{"formula": "bare Ru(0001)", "case": "band of the skeletal bend at N bonded to two C and two Ru (mixed with the antisymmetric Ru-N stretch of N bonded to two C and two Ru; the 2nd highest in wavenumber of 3 such; one mode per cell) at the reacting site before the step NMe2* → NMe* + CH3* (earlier: NMe2 is adsorbed alone), 1.0 nm² cell", "xc": "r2SCAN+rVV10", "contribution of the assigned motion to the band [%]": 37}
{"formula": "β-Si3N4(0001) with NH2 and NH coverages of 6.0 and 6.0 nm⁻²", "case": "band of the rock of NH2 bonded to Si (the lower in wavenumber of 2 such; one mode per cell) at the reacting site after the step N-H* + HfI4 → N-HfI3* + HI, slab model with a cell area of 1.5 nm²", "xc": "r2SCAN+rVV10", "remark": "the product may have lower forms", "contribution of the assigned motion to the band [%]": 66}